Calculated properties

1. C10H5Cl2NO2 (space group P-1, #2), under 3 GPa: r2SCAN+D3(BJ) (remark: doubtful) effective mass of electrons 4.18 m_0
2. Fe4As3PSe4 (space group P-1, #2), ordered P-1 structure with 50% unlike-atom pairs: r²SCAN effective mass of electrons 2.21 m_0
3. tetragonal strontium zirconium trioxide, under 6 GPa: GGA-PBEsol effective mass of electrons 0.71 m_0
4. CaAlF5 (calcium pentafluoroaluminate) (space group Immm, #71): GGA-PBEsol effective mass of electrons 0.59 m_0
5. BaAlCuS3 (space group Cmcm, #63): BLYP effective mass of electrons 0.31 m_0
6. PbGa2Se2Te2 (space group Cccm, #66): HISS effective mass of electrons 0.26 m_0
7. Ba3SrSn2O6 (space group P-3m1): EV93 effective mass of electrons 0.63 m_0
8. BaZrHf2O7 (space group C2), on the lattice of BaZrTi2O7: AM05 effective mass of electrons 0.51 m_0
9. InGaSSe, nanosheet, both in-plane lattice constants changed by -0.75%: GLLB-SC effective mass of electrons 0.36 m_0
10. C8H6Cl4 (space group P-1, #2): r2SCAN+D3(BJ) (remark: doubtful) effective mass of electrons 2.43 m_0
11. VNbO5 (space group P4/nmm, #129), +1.5% axial strain in the [100] direction: optB88-vdW (remark: doubtful) effective mass of electrons 1.47 m_0
12. C30H20 (space group P-1), at 2 GPa: rVV10 (remark: doubtful: the cell isn't fully relaxed) effective mass of electrons 2.51 m_0
13. Ca2ScBiO6 (space group Fm-3m, #225): GGA-PBEsol (remark: doubtful) effective mass of electrons 0.51 m_0
14. pyrite-type tin(IV) oxide, +3.38% [110]/[001] shear strain: revTPSS effective mass of electrons 0.14 m_0; vs experimental value: unstrained SnO2 (P42/mnm): electron mass 0.3 m_e (density-of-states)
15. Li7BiO6 (space group R3, #146): GGA-PBEsol effective mass of electrons 0.73 m_0
16. SnNb2O6 (tin niobate) (space group C2/c, #15), -1.2% axial strain in the [100] direction: r²SCAN (remark: doubtful) effective mass of electrons 1.66 m_0